formula, space group, case, functional, remark, result
Ir(CH₂CHCH₂)₃* → Ir(CH₂CHCH₂)₂(CH₂CHCH)* + H* on Ir(111), -, -, r2SCAN+rVV10//rev-vdW-DF2, "the same calculation in rev-vdW-DF2 missed its lab check; the barrier may be too low, as DFT didn't follow the whole path; no saddle, as the path falls straight to the products", "forward barrier on the proposed reaction coordinate, measured from the adsorbed reactant 0.20 eV; apparent activation energy along the proposed path, relative to the reactant in the gas phase -1.51 eV"
heavily doped Ge (Fd-3m) with Al substituting for 0.781% of the host atoms (3.4×10²⁰ cm⁻³), -, "periodic array of neutral dopants, at the undoped r2SCAN lattice, conduction band edge taken at L", r²SCAN, not checked against measurements, Δ(EV − EF) due to SOC for the undoped host with rigid bands at the same hole concentration p 0.088 eV
the gas-phase ion-pair formation e⁻ + BF → B⁺ + F⁻ + e⁻, -, -, ωB97M-V//ωB97X-D3(BJ), not checked against measurements, 0 K thermochemical threshold energy 12.80 eV
amorphous SiO2 with 4.1 OH per nm², -, "reaction O-[C3H9Si]* + InCp → O-In* + [C3H9Si]C5H5 (InCp = (cyclopentadienyl)indium) at a full inhibitor layer of (dimethylamino)trimethylsilane (bound by SiMe3(NMe2) + H* → SiC3H9* + C2H7N; 2.8 per nm²), 1.45 nm² cell, gas at 10 Pa", transition-state theory on optB88-vdW//r2SCAN+rVV10, not checked against measurements; one patch of a glass that a learned potential made; the slab has a lower form; with estimated vibrations, "lg(r_net / s⁻¹) per site, competing pathways excluded, T = 150 °C -21.1; lg(r_net / s⁻¹) per site, competing pathways excluded, T = 250 °C -16.9; lg(r_net / s⁻¹) per site, competing pathways excluded, T = 350 °C -14.0"
clean (111) surface of copper, -, "MoO2Cl2 adsorbed on a full inhibitor layer of ethanol (bound by EtOH → C2H5O* + ½ H2; 4.7 per nm²), less one molecule per cell,, 10 Pa gas pressure, 1.48 nm² cell", transition-state theory on rev-vdW-DF2//r2SCAN+rVV10, "not checked against measurements; a better pose may have been missed; the inhibitors move aside, over an unknown barrier; with estimated vibrations", "common logarithm of the fraction of sites occupied by the intact molecule at equilibrium at 400 °C, disregarding reactions -4.4"
"H-covered Si(001)-2×1, with one Sb atom just under the site", -, "reaction H* + H* → H2(g) (recombinative desorption) at the two atoms of one dimer (Si-H and Si-H), 2.36 nm² cell", RPBE//r2SCAN+rVV10, r2SCAN+rVV10 missed its lab check on barriers; its electronic state is in doubt, "energy barrier 2.10 eV; Eb,rev referenced to the adsorbed products 1.12 eV"
Si₄O₅N₂ in non-crystalline form, -, one He atom, rev-vdW-DF2 on r2SCAN+rVV10 geometries, not checked against measurements; a learned potential made the glass, "ΔE_sol (free gas → lowest-energy site, negative if exothermic, median over 5 cells) -0.05 eV"
W, #229, "ruthenium diffusion by exchange with a vacancy, occupying the W lattice site, associated with a missing W atom", r²SCAN, not checked against measurements, migration energy for three-dimensional diffusion 1.79 eV; energy of the highest solute–vacancy exchange transition state above the lowest-energy solute–vacancy pair 1.40 eV; solute–vacancy binding energy (positive = attractive) 0.52 eV
"In-Ga-Zn oxide (amorphous, 1:3:6 metal atomic ratio)", -, "O atom (bonded to 1 Ga and 3 Zn; 3.11 Å from the defect) at interstitial H (charge -1; as H on metal; nearest metals Zn at 1.6 Å, Zn at 1.7 Å, Ga at 2.3 Å, Zn at 2.9 Å and Zn at 3.0 Å)", r²SCAN, such values missed their lab check; a learned potential made the glass; usually not the lowest form at this charge, NQCC C_Q for ¹⁷O 1.36 MHz; quadrupolar asymmetry parameter ηQ 0.64
the aqueous equilibrium [Al(H2O)6]³⁺ + C5H8NO2⁻ ⇌ [Al(C5H9NO2)(OH)(H2O)4]²⁺ + H2O, -, "ligand, in any protonation state: L-prolinate", ωB97M-V/C-PCM//B3LYP-D4 with no outer waters, the same calculation in ωB97M-V/SMD missed its lab check, lg K for complex formation at 25 °C 31.3
O in place of one Si atom 3.8 Å below the Co/Si-terminated CoSi2(110) surface, -, O relaxes off the site, r2SCAN+rVV10 on rescaled rev-vdW-DF2 geometries, the same calculation in rev-vdW-DF2 missed its lab check on pure metals, "O-for-Si substitutional energy with μ(O) = E(H₂O, gas) − E(H₂, gas) and μ(Si) = E(solid Si) per atom 3.13 eV"
Gd-doped anatase TiO₂ with 2 Gd substituting for Ti and 1 oxygen vacancy per 8 formula units, -, "energetically preferred among sampled configurations, mechanically free, P1 structure, axes a ≤ b of the anatase parent cell", GGA-PBEsol, the same calculation in r2SCAN+rVV10 missed its lab check; the anatase cell is probably only metastable; the anatase cell is partly reconstructed, soft-mode wavenumber along a 182 1/cm; soft-mode frequency along the b axis 120 1/cm; frequency of the c-polarised soft phonon 72 1/cm; fraction of the a-axis ionic permittivity due to the soft mode 0.17; relative contribution of the soft mode to the lattice dielectric constant along b 0.12; ratio of the soft-mode dielectric strength to the ionic permittivity along c 0.12
diamond-cubic Ge, #227, "substitutional carbon paired with substitutional tin (C(Ge)–Sn(Ge)), at the measured lattice, charge 0, atom: Ge with 1 C at 2.08 Å and 3 Ge at 2.48 to 2.50 Å, 2.1 Å from the defect", r2SCAN ΔSCF, such values missed their lab check; one k-point can split like atoms by about 0.3 eV, ΔEB(Ge 2p) relative to the perfect crystal 0.34 eV; initial-state contribution to the Ge 2p core-level shift relative to the perfect crystal 0.26 eV; final-state relaxation contribution to the Ge 2p BE shift from the perfect-lattice value 0.08 eV
the reaction SiCH2CHCH2* → CH2CHCH2* + Si* on Co/Si-terminated CoSi(100), -, -, rev-vdW-DF2, this method missed its lab check, activation energy (Ea) relative to the adsorbed reactant state 0.84 eV
adsorbed ZrCl₄ on the clean (001) surface of C54-TiSi₂, -, molecularly adsorbed at 0.64 per nm², r2SCAN+rVV10, "partly dissociated, with a bond stretched by over 18%; the thin slab distorts; the surface is metastable, as it has a lower form", shortest Zr(adsorbate)-Ti(surface) bond length 3.16 angstrom; shortest Cl(adsorbate)-Ti(surface) bond length 2.45 angstrom; shortest Zr(adsorbate)-Si(surface) bond length 2.58 angstrom; maximum change in Zr–Cl bond length upon adsorption 0.449 angstrom
CaPdCd, #62, "r2SCAN-relaxed structure, b < a < c", PBEsol + Boltzmann transport with a constant relaxation time, the same calculation in r2SCAN missed its lab check on Hall coefficients for a constant mean free path; a component's sign depends on the scattering that is assumed, "ordinary Hall effect (OHE) coefficient in a weak a-axis magnetic field at 295 K (negative for electrons) -0.033 ×10⁻¹⁰ m³/C; ordinary RH at 295 K (H ∥ b, low-field limit, negative if electron-like) -1.14 ×10⁻¹⁰ m³/C; 295 K low-field ordinary Hall coefficient (B along c, electrons negative, holes positive) -1.01 ×10⁻¹⁰ m³/C; direction-averaged ordinary low-field Hall coefficient RH at 295 K (negative for electrons) -0.727 ×10⁻¹⁰ m³/C"